Simulation summary

We ran PBEsol on Na2BiInTe4 in P2/m (remark: doubtful: the gap is so narrow that the bands may be crossed or inverted) and found that its calculated smallest direct gap is 0.397 eV. We ran r²SCANh on BaTa2O6 in P4/mmm (on the lattice of SrTa2O6) and found that its calculated smallest direct gap is 3.930 eV. When unstrained BaTa2O6 (tetragonal, P4/mbm) is measured, the band gap is 3.8 eV.